Calculated properties

compound, symmetry, case, theory, d_min(B-Si) [Å], d_min(B-Ti) [Å], B offset from the closest perfect-lattice Si position (a vacancy) [Å]
Ti5Si3, P63/mcm, "B bound to the Ti vacancy, energetically preferred inequivalent Ti site, B next to 1 Si and 8 Ti, with an Si_Ti antisite formed by one displaced Si", r²SCAN, 2.24, 2.36, 0.14